First-principles data

Task: estimate the LDA result for a (110)-oriented ordered Hf0.5Zr0.5O2 surface in I41/amd, #141 (5.3 Å thin film).
Answer: conduction band minimum below the vacuum level 2.25 eV